Crystal, Space group, Case, Theory, Remark, Result
Hf₂Mo, P3̄m1, -, PBEsol, -, formation energy 0.04 eV/atom
Ga₃AlN₂P₂, P3m1, -, HSE06, -, volume 15.4 Å³/atom
BaSrCo₃O₅, Amm2, -, PBEsol, -, density of states within about 0.2 eV of the Fermi level 0.656 states/eV per atom; spin polarisation near the Fermi level -65.11 %; shear modulus (Hill average) 55.47 GPa; Young's modulus (Hill average) 143.3 GPa; Poisson's ratio (Hill average) 0.292; longitudinal speed of sound in a polycrystal 5.631 km/s
MgZrZn2, Fm-3m, -, HSE06, -, volume 17.7 Å³/atom
Ca₂Au₃Ga, Cm, -, PBEsol+D3(BJ), -, density of states within about 0.2 eV of the Fermi level 0.538 states/eV per atom
TiIr₇, Fm3̄m, +2% biaxial (001) strain at constant perpendicular cell length, r2SCAN, without LO-TO splitting, highest zone-center phonon 192 cm-1
GdGaO₃ (gadolinium orthogallate), C2/m, -, PBEsol, -, highest zone-centre vibration of the computed cell 690.2 cm⁻¹; largest spin moment on one atom 6.829 μB
SrAl, Cmcm, -, LDA, -, calculated band gap 0.00 eV
Ba₂PtH₄, I4/mmm, in the Sr₂PtH₄ lattice, PBEsol, -, lowest optical phonon at the zone centre (negative if imaginary) 79.89 cm⁻¹
La₆Zn₄AlSn, I4/mmm, -, PBEsol, -, formation energy -0.37 eV/atom
AuCu₄, I4/m, -, HSE06, -, lowest optical phonon at the zone centre (negative if imaginary) 111.8 cm⁻¹
Ga₂SiTe, I4̄2d, -1% uniaxial deformation along [001], PBEsol, without LO-TO splitting, highest zone-center phonon 401 cm-1
CdGePAs, I2₁2₁2₁, -, optB88-vdW, -, volume 24.8 Å³/atom
Y₄AlGa₃O₁₂, P1̄, -, HSE06, -, volume 10.7 Å³/atom
NbTaSi₂C₄, P3m1, -2.4% uniaxial deformation along [112̄0], PBEsol, -, "density of states within about 0.2 eV of the Fermi level 0.392 states/eV per atom; energy relative to the unstrained cell 7.379 meV/atom; uniaxial stress, positive in tension -8.137 GPa"
SrIn₂H₂, P3̄m1, -, LDA, -, bulk modulus 45 GPa